Computed values

* aluminium (Fm-3m), Ti solute substituting for Al at the edge dislocation with Burgers vector 1/2⟨110⟩, dislocation with b = 1/2⟨110⟩ lying along ⟨112⟩ in the (111) slip plane, defect–image distance 9.8 Å along the line: RPBE on PBEsol geometries (remark: the same calculation in r2SCAN missed its lab check; only the best place tried, as it's hardly bound or is repelled) binding energy to the dislocation (positive if they attract) -0.02 eV
* NH2 on the 0.25 ML fcc-O (2×2) precovered Ir(111) surface, associative (non-dissociative) adsorption at 0.98 nm⁻²: vdW-DF2 shortest bond from adsorbate N to surface Ir 2.12 Å
* Rh(100) slab with a single Si-for-Rh substitution at 3.7 Å depth: BEEF-vdW on rescaled rev-vdW-DF2 geometries (remark: the same calculation in rev-vdW-DF2 missed its lab check on pure metals) substitution energy (Si taken from solid Si, Rh returned to solid Rh) -1.10 eV
* 3C-SiC (F-43m), Mo on C's site, in the growth that favours it most, with chemical potentials relative to the elements of -0.31 eV for Mo and -0.04 eV for C: r2SCAN with HSE06 band edges (remark: not converged with the cell's size; an unsure finite-size correction; not checked against measurements) formation energy with Fermi level at valence band top (charge +4) 5.54 eV, formation energy with Fermi level at valence band top (charge +3) 5.41 eV
* amorphous indium gallium oxide with an atomic In:Ga ratio of 2:1, O atom (bonded to 3 In and 1 Ga; 3.33 Å from the defect) at an O vacancy (charge +2; the missing O was bonded to 1 In and 2 Ga; nearest metals Ga at 2.1 Å, In at 2.4 Å, Ga at 2.6 Å, In at 3.3 Å and In at 3.3 Å): r2SCAN (remark: such values missed their lab check; a learned potential made the glass) quadrupole coupling C_Q of ¹⁷O 1.45 MHz, field-gradient asymmetry η 0.29
* decomposition of surface-bound CH2C(O)CC(CH)O to surface-bound CH2C(O)CC(C)O and hydrogen adatom on Mo(110): optB88-vdW//rev-vdW-DF2 (remark: not checked against measurements) reaction energy (each species adsorbed separately) -0.36 eV
* SiO2(101) surface (α-cristobalite) bearing 4.9 OH/nm² as single silanols, reaction O-SiMe2(NMe2)* + H → O-SiMe2* + HNMe2 (ligand's removal by a hydrogen atom; following O-H* + SiMe2(NMe2)2 → O-SiMe2(NMe2)* + HNMe2; the grafted Si is bonded to one O of the surface), 1.63 nm² supercell: r2SCAN+rVV10 (remark: not checked against measurements; the saddle covers only part of the step) activation barrier (from the adsorbed state) 0.16 eV, transition-state energy (relative to the separated reactants) 0.07 eV, reverse barrier (from the adsorbed products) 0.02 eV, overall barrier (largest rise from any state to a later one, desorption included) 0.46 eV
* glassy InGaZnO4, In atom (bonded to 5 O; 3.44 Å from the defect) at an O vacancy holding one H (charge +1; as H on metal; the missing O was bonded to 1 In, 1 Ga and 1 Zn; nearest metals Ga at 2.0 Å, Zn at 2.0 Å, In at 2.5 Å, Zn at 3.2 Å and In at 3.4 Å): r2SCAN (remark: such values missed their lab check, which had only other elements; a learned potential made the glass) quadrupole coupling C_Q of ¹¹⁵In 220 MHz, field-gradient asymmetry η 0.45
* tetragonal-phase (P4mm) PbTiO3(001) with RuO2-terminated SrRuO3(001) top and bottom contacts shorted together, 17 cation planes thick, ending in PbO, cubic perovskite SrRuO3 strained to fit the film, abrupt single-domain model, with Sr in place of all the outermost cations at its top interface, polarized toward the top interface, planes counted from the interface that the polarization points away from: r2SCAN+rVV10 (remark: not checked against measurements) density of states at the Fermi level in cation plane 13 0.00024 per eV per cation, density of states at the Fermi level in cation plane 14 0.032 per eV per cation, density of states at the Fermi level in cation plane 15 0.0021 per eV per cation, density of states at the Fermi level in cation plane 16 0.051 per eV per cation, density of states at the Fermi level in cation plane 17 0.062 per eV per cation
* Ru(chd)(CO)3 adsorbed on Ru(10-11), chd: 1,3-cyclohexadiene: detailed balance with unit sticking on rev-vdW-DF2 (remark: this method missed its lab check on binding energies; some starts fell apart, so it may be short-lived) log10 of the desorption rate constant in s⁻¹ (200 °C) -28.7, log10 of the desorption rate constant in s⁻¹ (300 °C) -20.2, log10 of the desorption rate constant in s⁻¹ (400 °C) -14.3
* gaseous SiHMe(OEt), name: ethoxohydrido(methyl)silicon: PBE0-D3(BJ)//ωB97X-D3(BJ) (remark: not checked against measurements) vertical ionization energy 7.54 eV, adiabatic ionization energy 6.41 eV, vertical electron affinity 0.26 eV, adiabatic electron affinity 0.94 eV, anion vertical detachment energy 1.66 eV
* aqueous [Ru(NCS)(H2O)5]²⁺ ion, octahedral, doublet, ligand bound by 1 N; ligand, in any protonation state: thiocyanate: B3LYP-D4/C-PCM with no outer waters bond length from Ru to the ligand's N 1.925 Å, shortest bond length from Ru to water 2.052 Å, longest bond length from Ru to water 2.097 Å
* interstitial copper impurity in amorphous hydrogenated carbon (a-C:H, 36% H), most stable site in each amorphous cell, cell-averaged: DD-PBE0 on r2SCAN geometries (remark: not checked against measurements; the glass is a bond-switching model) transition level above valence band (+1/0) 1.72 eV, transition level above valence band (0/-1) 3.11 eV
* gaseous PtO3, name: platinum trioxide: ωB97M-V//ωB97X-D3(BJ) change in the anion's energy on relaxing from the neutral's geometry -0.17 eV
* AlN(0001), with NH2 on three in four of the top Al atoms and NH3 on the rest, Cl atom (bonded to Mo; one of 2 alike) of intact adsorbed MoO2Cl2, coverage 1.00 per nm²: r2SCAN ΔSCF on r2SCAN+rVV10 geometries (remark: not checked against measurements; the slab has an unscreened polarization field) initial-state part of the Cl 2p3/2 shift (relative to Cl bonded to Mo in gaseous MoO2Cl2) -2.29 eV
* oxidation of the Si–C bond in low-k OSG (modeled as a Si(OH)3-CH3 cluster) by H2SO5 in water, extra explicit H2O: 3, etchant: 1 M and preassociated, oxidation: multistep: ωB97M-V/C-PCM//B3LYP-D4 (remark: this method missed its lab check; probably too high, as this functional overestimates saddles with a long O-O bond) Gibbs energy of the second transition state relative to the separated reactants (C-O forms, Si-C breaks, O-O breaks and 2 H transfers, 25 °C) 167.0 kJ/mol
* the gas-phase dissociative electron attachment e⁻ + 4-MeC6H4NH2 → C6H6N (SMILES Nc1cc[c]cc1) + CH3⁻, parent molecule: 4-methylaniline: CCSD(T)//ωB97X-D3(BJ) (remark: not checked against measurements) thermochemical threshold energy at 0 K 4.36 eV
* Si(100)(2×1)-H, one H atop each dimer atom, etch step H2O2(g) → H2O (near the surface, with no covalent bond to it) + O (on the site's own Si and its neighbour Si), with the surface's Si-Si parted (the first reaction of H2O2 near the Si-H end group's bond of (*Si)2(*SiH)SiH), 1.18 nm² supercell: rev-vdW-DF2//r2SCAN+rVV10 (remark: not checked against measurements) adsorption energy before reaction (negative if bound) -0.27 eV, reaction energy (from the separated reactants to the product) -5.10 eV
* borosilicate glass with four B to 15 Si (modelled as Si30B8O72), one Ar atom, at one cell's bottleneck, in a ring of 7 Si, 1 B and 8 O atoms, centred 1.94 Å from the nearest atom of the undisturbed glass, closest contact Ar to O 2.65 Å: r2SCAN+rVV10 (remark: not checked against measurements; the glass is a bond-switching model) barrier to permeation (highest point of the easiest path through the glass, relative to the free gas) 1.31 eV, barrier to diffusion (highest point of the easiest path through the glass, relative to the lowest site) 1.60 eV, zero-point correction to the barrier to permeation 0.03 eV
* MIM structure with a monoclinic HfO2(010) dielectric, TiN(001) electrodes and 7.5 × 10¹⁴ cm⁻² of excess O, mean line of the regular O atoms 3 to 5.5 Å from the metal in the monoclinic HfO2(010) in a stack: LAK ΔSCF on r2SCAN geometries (remark: one small model of the interface; the oxide's binding energies are probably too high) core-level O 1s binding energy (from the Fermi level, calibrated to one measured line) 530.63 eV
* loss of H⁺ and 2 H2O from [VO(H3SiO4)(OH)(H2O)3]⁺ in water to give [VO(H3SiO4)(OH)2], ligand, in any protonation state: silicate: ωB97M-V/SMD//B3LYP-D4 with 12 explicit outer waters plus a DLPNO-CCSD(T) correction found without them (remark: the same calculation in ωB97M-V/SMD missed its lab check; the method's mean absolute error on like measurements is 1.9 log units) pKa at 25 °C -3.0
* Hf0.5Zr0.5O2 in the tetragonal P42/nmc phase with 9.38% cerium substitution on the cation sublattice, fully relaxed, single Zr15Hf14Ce3O64 SQS: r2SCAN (remark: not checked against measurements) calculated band gap (counting any defect levels) 2.56 eV
* Si-N cleavage reaction in silicon nitride wet etching by aqueous HF2⁻ (model cluster Si(NH2)2F-NH2), microsolvated by 3 extra waters, 1 mol/L etchant, associative route: ωB97M-V/C-PCM//B3LYP-D4 (remark: this method missed its lab check) Gibbs energy of the reactant complex relative to the separated reactants (25 °C) 43.4 kJ/mol, Gibbs energy of the first transition state relative to the separated reactants (Si-F forms, 25 °C) 53.1 kJ/mol, Gibbs energy of the first intermediate relative to the separated reactants (adduct, 25 °C) -17.6 kJ/mol, Gibbs energy of the second intermediate relative to the separated reactants (adduct, 25 °C) -18.4 kJ/mol, Gibbs energy of the second transition state relative to the separated reactants (Si-N breaks, 25 °C) -1.0 kJ/mol, Gibbs energy of the product complex relative to the separated reactants (25 °C) -59.5 kJ/mol
* hafnium(IV) oxide (Pca21), vacancy–N complex (V_O–N_O), charge 0, spin 1/2, on the O site with 3 Hf at a mean 2.10 Å and the O site with 4 Hf at a mean 2.18 Å, about C1 symmetry, nucleus: N with 4 Hf at 2.07 to 2.21 Å, part of the defect, 4.47 Å from the atom with the most spin: r2SCAN on HSE06 geometries (remark: the electron may be partly the host's own; in a test radical the isotropic part was over 25% off the all-electron value) isotropic ¹⁴N hyperfine coupling a 6.19 MHz, axial ¹⁴N hyperfine coupling b (A∥ = a + 2b) 2.09 MHz